[r2SCAN meta-GGA] LiCaH3 (Pm-3m): calculated minimum direct band gap = 2.93 eV
[r²SCAN+rVV10] PbF2 (Fm-3m): ΔHf = -2.6 eV atom⁻¹ [measured: formation enthalpy = -676.13 kJ/mol (beta)]
[DFT (PBE)] Ba2AuGe (Imma): net magnetic moment μ = 0.0 μ_B/atom
[HSE06 hybrid DFT] RbBaH3 (R-3): calculated minimum direct band gap = 3.87 eV